DFT results

Calculations on the (0001) surface of hcp gadolinium metal (space group P6$_3$/mmc, hexagonal) (5.8 Å film) with revPBE yield a maximum local spin moment of 8.154 Bohr magnetons.
Calculations on the (110) surface of B2 W$_{0.5}$Mo$_{0.5}$ (11.1 Å film) with DFT (PBEsol) yield a mean distance to the closest neighbouring atom of 2.663 Å, a z$_{max}$ − z$_{min}$ of the slab's atomic positions of 8.775 Å and a minimum interatomic distance of 2.634 Å.
With DFT (PBE), we obtain for half-Heusler PtTiGe (space group F-43m, cubic) (remark: doubtful: it includes the strain energy of another functional's geometry) a formation energy per atom of -0.9 eV/atom.
Calculations on a neutral arsenic vacancy defect (next to 1 Ga and 3 In) in trigonal GaIn$_2$As$_2$Sb (space group P3m1, trigonal) (24-atom cell) with RPBE yield an electronic density of states near the Fermi level (within about 0.4 eV) of 0.191 states/eV per atom.
Calculations on the (11-20) surface of hexagonal MoZrN$_2$ (space group P-6m2, hexagonal) (6.0 Å film) with PET-MAD-S 1.6 (machine-learned potential) yield a surface energy of 1.8 J m-2.
Calculations on a sulfur substitutional on nitrogen (next to 3 Al and 1 Ga) in monoclinic Al$_2$Ga$_3$InN$_6$ (space group Cm, monoclinic) (1 in 18) with DFT-LDA yield a computed widest DOS gap near the Fermi level E$_F$ of 1.710 eV and a computed energy gap between occupied and unoccupied states of 0.000 eV.
With DFT (PBEsol), we obtain for the (100) surface of Nb3MoCN2 (space group I4mm) (10.9 Å film) a WF of 3.6 eV.
Calculations on the (10-10) surface of trigonal Sn$_3$CuAu$_2$ (space group P-3m1, trigonal) (11.1 Å film) with DFT (PBEsol) yield a surface energy of 0.8 J m-2.